Computed values

tetragonal Al3CuP2Se2 (P-4m2, #115) by r2SCAN => max. polar LO freq. 485 cm-1
triclinic GeTeSe (P1, #1) by r2SCAN and r2SCAN+rVV10 => max. polar LO freq. 296 cm-1
tetragonal PdK3H5 (P4/mbm, #127) by r2SCAN => max. polar LO freq. 1630 cm-1
tetragonal Sn2ZnBeAs4 (I-42m, #121) by r2SCAN => max. polar LO freq. 487 cm-1
orthorhombic Li2CsCl3 (Pbcn, #60) by r2SCAN and r2SCAN+rVV10 => max. polar LO freq. 454 cm-1
orthorhombic ZnBa2As2 (Ibam, #72) by r2SCAN and r2SCAN+rVV10 => max. polar LO freq. 200 cm-1
tetragonal Bi2Pd4Zr3Sb2 (I-42m, #121) by r2SCAN => max. polar LO freq. 213 cm-1
cubic Os2Cd2O7 (Fd-3m, #227) by r2SCAN and HSE06 => max. polar LO freq. 770 cm-1
orthorhombic TaCu2RbSe4 (Ama2, #40) by r2SCAN and r2SCAN+rVV10 => max. polar LO freq. 297 cm-1
cubic Ge3As4 (P-43m, #215) by r2SCAN => max. polar LO freq. 285 cm-1
rhombohedral Rh2CaSr7O12 (R32, #155) by PBEsol+U => max. polar LO freq. 565 cm-1
monoclinic V2MnAg2SrO8 (C2/c, #15) by r2SCAN+U and HSE06 => max. polar LO freq. 923 cm-1
tetragonal ordered Mg0.75Zn0.25O (P4/mmm, #123) by r2SCAN => max. polar LO freq. 694 cm-1
tetragonal NiRb2F4 (I4/mmm, #139) by r2SCAN+U and HSE06 => max. polar LO freq. 450 cm-1
tetragonal Al2CO (I-42d, #122) by r2SCAN => max. polar LO freq. 944 cm-1
orthorhombic BPS4 (I222, #23) by r2SCAN and r2SCAN+rVV10 => max. polar LO freq. 747 cm-1
trigonal MnTlAs3S6 (P31c, #159) by r2SCAN and PBEsol+U => max. polar LO freq. 394 cm-1
HgBeSe2 (P-4m2) by r2SCAN => max. polar LO freq. 503 cm-1
monoclinic Zr4Sr4O11 (Pm, #6) by r2SCAN => max. polar LO freq. 779 cm-1
rhombohedral ReTm6O12 (R-3, #148) by r2SCAN and HSE06 => max. polar LO freq. 710 cm-1
triclinic MoO5S (P-1, #2) by r2SCAN+U and HSE06 => max. polar LO freq. 1264 cm-1
triclinic Co3Fe4P6O24 (P-1, #2) by r2SCAN+U and HSE06 => max. polar LO freq. 1246 cm-1
CsCl-type TlI (Pm-3m) by r2SCAN and r2SCAN+rVV10 => max. polar LO freq. 88 cm-1
HfNI (R-3m) by r2SCAN and r2SCAN+rVV10 => max. polar LO freq. 664 cm-1
monoclinic K4(CO3)2·3H2O (C2/c, #15) by r2SCAN and r2SCAN+rVV10 => max. polar LO freq. 3391 cm-1
Ga2Te5 (I4/m) by r2SCAN and r2SCAN+rVV10 => max. polar LO freq. 217 cm-1
SrFeRuO6 (P312) by r2SCAN+U and HSE06 => max. polar LO freq. 689 cm-1
stannite SnBeCu2S4 by r2SCAN => max. polar LO freq. 557 cm-1
orthorhombic ScYBa2S5 (Cmc21, #36) by r2SCAN and r2SCAN+rVV10 => max. polar LO freq. 409 cm-1
CsMnP4O12 (P21) by r2SCAN+U and HSE06 => max. polar LO freq. 1351 cm-1
orthorhombic RhCrZnO4 (Imma, #74) by r2SCAN+U and HSE06 => max. polar LO freq. 686 cm-1
monoclinic Zn(HSeO3)2·2H2O (P21/c, #14) by r2SCAN and r2SCAN+rVV10 => max. polar LO freq. 3555 cm-1